We ran HSE06 hybrid DFT on K2CuAgHf2S6 (Amm2) and found that its onset of strong absorption (10 per μm) is 3.128 eV, its reflectance at 589 nm is 21.79 %, its refractive index at 589 nm is 2.745, its extinction coefficient at 589 nm is 0.120, its refractive index at 193 nm is 2.427 and its extinction coefficient at 193 nm is 1.227.
When Na4TaNb3N8 (P-4) is calculated with DFT (PBEsol), the onset of strong absorption (10 per μm) is 2.781 eV, the reflectance at 589 nm is 24.77 %, the refractive index at 589 nm is 2.982, the extinction coefficient at 589 nm is 0.000, the refractive index at 193 nm is 1.849 and the extinction coefficient at 193 nm is 1.599.